r²SCAN gives the barium copper niobium oxide Ba<sub>4</sub>CuNb<sub>3</sub>O<sub>12</sub> [Im-3m] a number of 2p electrons per oxygen atom in filled states of 5.0 and a mean energy of the filled oxygen 2p states measured from the valence band edge of -5.01 eV.
r²SCAN predicts that the yttrium nickel silicide Y<sub>3</sub>NiSi<sub>3</sub> [Imm2] has a number of 4d electrons per yttrium atom in filled states of 2.1, a centroid of the occupied Y 4d PDOS (E<sub>F</sub> = 0) of -2.18 eV, a number of 3d electrons per nickel atom in filled states of 8.9, a centroid of the occupied Ni 3d PDOS (E<sub>F</sub> = 0) of -2.06 eV, a number of 3p electrons per silicon atom in filled states of 3.1 and a centroid of the occupied Si 3p PDOS (E<sub>F</sub> = 0) of -2.89 eV.
r²SCAN predicts that the hafnium tantalum carbide Hf<sub>3</sub>TaC<sub>4</sub> [R-3m] has a number of 5d electrons per hafnium atom in filled states of 2.8, a number of 5d electrons per tantalum atom in filled states of 3.6, a number of 2p electrons per carbon atom in filled states of 3.4 and a centroid of the occupied C 2p PDOS (E<sub>F</sub> = 0) of -3.61 eV.
r²SCAN predicts that La3Cu6Ga5 [Immm] has a number of 4s electrons per gallium atom in filled states of 1.2, a centroid of the occupied Ga 4s PDOS (E<sub>F</sub> = 0) of -6.56 eV, a number of 4p electrons per gallium atom in filled states of 2.4 and a centroid of the occupied Ga 4p PDOS (E<sub>F</sub> = 0) of -2.56 eV.